Simulation summary

Crystal & Theory & Remark & Rate per path of hopping in the easiest direction (25 °C) [s⁻¹] & Rate per path of hopping in the easiest direction (100 °C) [s⁻¹] & Rate per path of hopping in the easiest direction (250 °C) [s⁻¹] & Rate per path of hopping in the easiest direction (400 °C) [s⁻¹] \\
\hline
single Au adatom on uncoated MgO(100) & transition-state theory on PBEsol with r2SCAN+rVV10's prefactor & the same calculation in r2SCAN+rVV10 missed its lab check on barriers & 3.7e+06 & 4.1e+07 & 6.3e+08 & 2.9e+09 \\